First-principles data

* GaAl7N8 (Cm), Zr_Al, chemically ordered alloy, 4b site, 4 N neighbors, mean bond length 1.89 Å: DD-RSH-CAM (remark: less sure for a partly filled d or f shell; a lower state may be missing; this method missed its lab check) E(+/0) - E_VBM 5.10 eV, donor ionization energy (+/0) 0.89 eV
* bare Ir(111) vs. a-SiO2 (4.1 OH/nm²), initial uptake of tricarbonyl(trimethylenemethane)ruthenium with no inhibitor, at 10 Pa precursor: transition-state theory on optB88-vdW//r2SCAN+rVV10 (no better than guessing on published processes) (remark: r2SCAN+rVV10 missed its lab check on sticking probabilities; first steps on ideal surfaces, not a film's selectivity; one patch of a glass that a learned potential made; the limits are for a further step that takes 1 s or no time; the reference surface relaxed to a lower form; the slab has a lower form; this approach missed its lab check on selectivity; uptake on Ir(111) may be too high) lower bound on the uptake rate on Ir(111) relative to that on SiO2 at 250 °C, as log10 4.7, lower bound on the uptake rate on Ir(111) relative to that on SiO2 at 350 °C, as log10 4.8, orders of magnitude by which uptake on Ir(111) is faster than on SiO2 at 250 °C, upper limit 6.9, orders of magnitude by which uptake on Ir(111) is faster than on SiO2 at 350 °C, upper limit 8.7
* the gas-phase silylation MoCl4 + SiH2Cl2 → Mo(SiHCl2)Cl3 + HCl: ωB97M-V//ωB97X-D3(BJ) (ωB97X-V for some structures) (remark: not checked against measurements) Δ‡H at 298 K (triplet PES, referenced to separated reactants) 147.6 kJ mol⁻¹
* the reaction CH3C(CH)O* + O* → CH3C(C)O* + OH* on Mo(321): r2SCAN+rVV10//rev-vdW-DF2 (remark: the same calculation in rev-vdW-DF2 missed its lab check) activation energy E_a (reference: reactants adsorbed separately) 1.26 eV
* a-InGaO (In:Ga = 3:1), Ga atom (with a share of the trapped electrons; neighbours O at 1.86, 1.87 and 1.99 Å; nearest metal In at 2.79 Å; 1.6 Å from the defect) at an O vacancy (charge 0; the missing O was bonded to 3 In and 1 Ga; nearest metals Ga at 1.6 Å, In at 1.9 Å, In at 2.4 Å, In at 2.5 Å and In at 3.7 Å): LAK ΔSCF on r2SCAN geometries (remark: not checked against measurements; a learned potential made the glass) Ga 2p XPS binding energy shift vs. the mean over Ga atoms in the defect-free film -0.12 eV
* wurtzite AlN (P63mc), V_N-V_Al pair, charge +1, spin 1/2, about C1 symmetry, nucleus: Al with 4 N at 1.86 to 1.89 Å, 1.86 Å from the atom with the most spin: PBEsol on HSE06 geometries (remark: the isotropic part lacks core polarization) isotropic ²⁷Al HFCC -21.5 MHz, ²⁷Al anisotropic hyperfine constant b (A∥ = a + 2b) 1.16 MHz
* free pair of neutral oxygen and rubidium atoms, lowest electronic state found, unrestricted calculation: scalar-relativistic r2SCAN twice the total spin projection (2S_z) at 0.15 Å 3, twice the total spin projection (2S_z) at 0.2 Å 3, twice the total spin projection (2S_z) at 0.25 Å 1, twice the total spin projection (2S_z) at 0.3 Å 1, twice the total spin projection (2S_z) at 0.35 Å 1, twice the total spin projection (2S_z) at 0.4 Å 1
* one Ag atom on free-standing monolayer h-BN with a four-atom hole (one N and its three neighbours): RPBE on r2SCAN+rVV10 geometries (remark: not checked against measurements; leaving the opening costs more) trans-sheet penetration energy barrier measured from the as-landed position 0.05 eV
* theta-Al2O3 (C2/m), Hf on Al's site next to Si on Al's site, charge -1, Cs symmetry, atom: the defect's Si, with 4 O as neighbours: RPBE at r2SCAN's lattice ω_E (stiffest axis, all other atoms clamped) 513 1/cm
* wurtzite AlN with Y on 8.33% of the cation sites, (0001) film at +3% biaxial strain, one quasi-random Al44Y4N48 cell: r²SCAN (remark: not checked against measurements) low-frequency dielectric constant for E ⊥ c, clamped cell 9.11, ε_∥(0) for E ∥ c at fixed strain 11.05
* Ta(CH3)2(NH2)Cl2* dissociation to Ta(CH3)2(NH)Cl2* + H* over ε-TaN(10-11) with N termination: optB88-vdW//rev-vdW-DF2 (remark: the same calculation in rev-vdW-DF2 missed its lab check; a reactant or product has no intact minimum) transition-state energy relative to the adsorbed reactant 1.18 eV
* MFM capacitor at V = 0 (film: Pca21 Hf0.5Zr0.5O2 (111), both electrodes: Ru (0001)), 6 cation planes thick, ordered alloy, hcp Ru strained to fit the film, abrupt single-domain model, polarization counted from cubic fluorite, polarized from bottom to top, with one added H atom just under cation plane 3 from the bottom (by its place in the cubic fluorite), one per 45 Å², neutral cell, planes counted from the interface that the polarization points away from: r2SCAN+rVV10 (remark: not checked against measurements) mean net Bader charge on the cations of cation layer 1 2.55 e, mean net Bader charge on the cations of cation layer 2 2.66 e, mean net Bader charge on the cations of cation layer 3 2.66 e, mean net Bader charge on the cations of cation layer 4 2.67 e, mean net Bader charge on the cations of cation layer 5 2.67 e, mean net Bader charge on the cations of cation layer 6 2.49 e
* β-Si3N4, Zn_Si, total magnetic moment 1 μB for q = -1 and 0 μB for q = -2: DD-r2SCAN + one-dimensional multiphonon theory with HSE06 coupling (remark: from an extrapolated curve; near or past the s-wave limit, so it only shows fast capture; such values missed their lab check badly, and real capture can be far faster) direct multiphonon-emission cross section for valence-band hole capture at 300 K, q = -2 3.5e-16 cm²
* ZrO2 + 12.5 at.% Nd (cation basis), orthorhombic Pbca, antipolar, with 3.12% of O sites empty to balance the dopant charge, σ = 0, single SQS configuration, Zr28Nd4O62: r2SCAN+rVV10 (remark: not checked against measurements; the polar phase is strongly distorted) energy difference from the polar Pca2_1 phase, E − E(Pca2_1) 4.0 meV per formula unit
* the gas-phase dissociative electron attachment e⁻ + HfMeCl → HfCl⁻ + CH3: r2SCAN-D4//ωB97X-D3(BJ) (remark: not checked against measurements) E_th (thermochemical, 0 K) 2.50 eV
* clean Si(001)-2×1, strained by −3.0% in its plane, reaction AsH3(g) → AsH2* + H* (dissociative adsorption) at the two atoms of one dimer (bare Si and bare Si), 2.22 nm² cell: transition-state theory on rev-vdW-DF2//r2SCAN+rVV10 (remark: r2SCAN+rVV10 missed its lab check on barriers) log k (base 10, s⁻¹) referenced to the adsorbed state, T = 800 °C 10.1, log k (base 10, s⁻¹) referenced to the adsorbed state, T = 1000 °C 10.6
* the gas-phase dissociative ionization e⁻ + AlH2(tBu) → AlH2⁺ + tBu + 2 e⁻: B2GP-PLYP-D3(BJ)//ωB97X-D3(BJ) (remark: not checked against measurements) E_th (thermochemical, 0 K) 9.92 eV
* Li2PtGa (F-43m): PBEsol + Boltzmann transport with electron-phonon scattering (remark: the same calculation in r2SCAN missed its lab check on Hall coefficients for a constant mean free path) low-field Hall coefficient R_0 at T = 295 K 0.729 ×10⁻¹⁰ m³/C, phonon-limited Hall mobility μ_H at 295 K 8.8 cm² V⁻¹ s⁻¹
* gas-phase reaction SiMe3(StBu) → SiMe3(SH) + Me2C=CH2: ωB97M(2)//PBE0-D3(BJ) (remark: not checked against measurements) enthalpy of activation, ΔH‡, at T = 298 K for one step 239.7 kJ mol⁻¹
* amorphous InGaZnO4 of low density (4.75 g/cm³), Ga atom (bonded to 4 O at 1.84 to 1.88 Å), defect-free, quenched sample 8: HSE06 on r2SCAN geometries (remark: such values missed their lab check; a learned potential made the glass) gallium-71 quadrupolar coupling C_Q -9.2 MHz
* reaction AlH(acac)* → Al(acac)* + H* on Ru(0001), acac: acetylacetonate: r2SCAN+rVV10//rev-vdW-DF2 (remark: the same calculation in rev-vdW-DF2 missed its lab check) transition-state energy relative to the adsorbed reactant 0.10 eV
* clean C54-TiSi2(001) surface, reaction HfCl4 → HfCl4* (between the inhibitors) at a full inhibitor layer of bis(dimethylamino)dimethylsilane (bound by SiMe2(NMe2)2 → SiC4H12N* + C2H6N*; 1.3 per nm²), cell footprint 1.57 nm², gas pressure set to 10 Pa: transition-state theory on rev-vdW-DF2//r2SCAN+rVV10 (remark: not checked against measurements; from a constrained structure, not a true saddle; the slab has a lower form; the top may be a constrained point on the way into the layer; with estimated vibrations) log10 of the forward rate constant from the adsorbed state (s⁻¹) at 250 °C 11.6
* PSG with a 1:8 P:Si atomic ratio (modeled as Si32P4O74), reaction P-O + NH3 → P-NH2 + H-O of one molecule with one P-O bond, in the transition-state structure for one 1.58 Å bond of the attacked PO4 unit, selected for a low-energy TS, the leaving O bridging 2 P at an angle of 132°: r2SCAN+rVV10 (remark: the glass is a bond-switching model) separation between the P under attack and the departing O 2.20 Å, P···N separation of the attacked centre and the guest molecule's N 1.81 Å, separation between the incoming molecule's N and the transferred H 1.03 Å, distance between the leaving-group oxygen and the transferring hydrogen 2.15 Å
* gas-phase reaction Si(CH3)3(OCH3) + Si(O)(OSiH3)3 → Si(CH2)(CH3)2(OCH3) + Si(OH)(OSiH3)3, second reactant: a molecular model of a non-bridging oxygen, which is an Si-O radical; surface modeled: silica: r2SCAN-D4//ωB97X-D3(BJ) (remark: not checked against measurements) ΔH_rxn at 298 K -85.4 kJ mol⁻¹
* bare W(110) vs. amorphous Si3N4, NH2 and NH densities 4.3 and 4.3 nm⁻², initial uptake of dicarbonyl(methylcyclopentadienyl)(nitrosyl)molybdenum after the inhibitor acetylacetone (enol) (100 Pa; a layer with a one-molecule gap in each cell wherever it stays), at 10 Pa precursor: transition-state theory on r2SCAN+rVV10 (no better than guessing on published processes) (remark: this method missed its lab check on sticking probabilities; first steps on ideal surfaces, not a film's selectivity; one patch of a glass that a learned potential made; the slab has a lower form; this approach missed its lab check on selectivity; uptake on W(110) may be too high) log10 of the ratio of the uptake rate on W(110) to that on Si3N4 at 150 °C 11.4, log10 of the ratio of the uptake rate on W(110) to that on Si3N4 at 250 °C 10.3, log10 of the ratio of the uptake rate on W(110) to that on Si3N4 at 350 °C 9.5
* HBr adsorbed on Si-terminated ZrSi2(021) (axes c < a < b): rev-vdW-DF2 (remark: some starts fell apart, so it may be short-lived) smallest bond length between Br of the adsorbate and Zr of the surface 2.96 Å, d_Br–H of the adsorbed species 1.48 Å
* Li2PdIn (F-43m), r²SCAN geometry: PBEsol + Boltzmann transport with a constant mean free path (remark: the same calculation in r2SCAN missed its lab check; the mean Hall coefficient's sign depends on the scattering that is assumed) low-field Hall coefficient R_0 at T = 295 K -0.061 ×10⁻¹⁰ m³/C
* wurtzite GaN, H_i-H_i pair, lowest-energy configuration for each charge state: DD-r2SCAN (remark: not checked against measurements) relaxation volume in charge state 0 4.9 Å^3, dE_f/dε for biaxial strain in the (001) plane, tension positive, q = 0 -111 meV/%, ∂E_form/∂ε for [100] uniaxial loading with free lateral relaxation, tensile strain positive, charge 0 -37 meV/%
* cyclic C(CH3)CH2CH2CHCH adsorbed on the Rh(211) surface: optB88-vdW//rev-vdW-DF2 (remark: the same calculation in rev-vdW-DF2 missed its lab check) formation energy with CH4(g) and H2(g) as reference states 3.51 eV
* dissociation of adsorbed CH3CH2CH3 into adsorbed CH3CH2CH2 and H on the Ni/Si-terminated NiSi(111) surface: harmonic transition-state theory on optB88-vdW//rev-vdW-DF2 (remark: the same calculation in rev-vdW-DF2 missed its lab check on barriers) log₁₀ of the forward rate constant k_f (s⁻¹) at 200 °C -0.6, log₁₀ of the forward rate constant k_f (s⁻¹) at 300 °C 1.6, log₁₀ of the forward rate constant k_f (s⁻¹) at 400 °C 3.2, base-10 logarithm of the per-site reverse rate constant in s⁻¹ at 300 °C and unit coverages -5.1, log10 of the reactive sticking coefficient at 300 °C -10.0
* bare Pt(111), reaction [C5H6O2]H* + HfCl4 → [C5H6O2]HfCl3* + HCl at a full inhibitor layer of acetylacetone (enol) (bound by Hacac → C5H7O2* + ½ H2; 2.4 per nm²), 1.67 nm² cell: optB88-vdW//r2SCAN+rVV10 (remark: not checked against measurements) E_TS relative to the separated reactants -0.35 eV, ΔE‡ (from the adsorbed state) 0.64 eV, overall energy change of reaction from isolated reactants to isolated products -0.28 eV
* polar orthorhombic (Pca21) Hf0.5Zr0.5O2, 0% biaxial strain relative to the polar phase's (001) plane, lowest-energy orientation for this phase, one Hf16Zr16O64 SQS cell: PBEsol (remark: not checked against measurements) energy relative to the polar orthorhombic Pca2_1 film 0.0 meV per formula unit